Calculated properties

Task: estimate the EAM (force field) result for Ni2PtPdCo2Fe2 (space group R3m, rhombohedral) ((1+1) SL).
Answer: average volume per atom 12.1 Å³ per atom